When a (110)-cut slab of IrIn2 (around 9 angstroms thick, outermost indium swapped out for magnesium) is calculated with PBEsol, the calculated band gap is 0.00 eV.